Nb0.75Hf0.25B2 (P6/mmm), random alloy by DFT-r2SCAN → formation energy per atom -0.83 eV atom⁻¹
D024 TiPd3 (P63/mmc), (10-11) surface, ending in half a plane of Pd over TiPd3 by DFT-r2SCAN → vacuum work function 4.50 eV
PtP2O6 (Pmna, no. 53), (101)-oriented surface, outermost layer a half-occupied layer of O, subsurface O and P, from the bulk band edges by DFT-r2SCAN → valence band maximum below the vacuum level 8.05 eV
YNb0.1Ta0.9O4 (C2/c, no. 15), random solid solution by DFT-r2SCAN → cell volume per atom 12.3 Å3/atom
AgPtMg2Ba (I4mm, no. 107), (001)-oriented surface, outermost layer Ag, subsurface 2 Mg by DFT-r2SCAN → vacuum work function 3.68 eV
C17H17NO4Zn (C2, no. 5), vacant N site by DD-RSH-CAM → ε(1+/0) − E_v 1.42 eV, E_c − ε(1+/0) 5.56 eV, ε(0/1−) − E_v 4.95 eV, E_c − ε(0/1−) 2.03 eV
beta-gallium sesquioxide, substitutional Al on the Ga site by DFT-HSE06 (remark: shallow levels aren't counted) → most favorable charge state for all E_F from VBM to CBM 0 e
Sc3InS6 (R3), F on S's site, site 9b at 0.0 0.69 0.6 by DFT-HSE06 → ε(1+/0) − E_v 2.38 eV, E_c − ε(1+/0) 0.03 eV
Ba2AgP2O8 (C2/m, no. 12), (001)-oriented surface, outermost layer O, subsurface O and Ba, from the bulk band edges by DFT-r2SCAN → valence band maximum below the vacuum level 5.49 eV
Sr6HfO8 (Fm-3m), (210) surface, ending in O over 2 Sr (out of Sr4O2) and O, from the bulk band edges by DFT-r2SCAN → electron affinity χ -0.02 eV
Ga2Cu2SeS3 (C2, no. 5), S antisite on the Se site, in the growth that favours it most by r²SCAN with HSE06 band edges → energy of defect formation with the Fermi level at the gap centre -0.01 eV
Ta3TiC4 (Pm-3m, no. 221) by DFT-r2SCAN → calculated E_gap with SO coupling 0.00 eV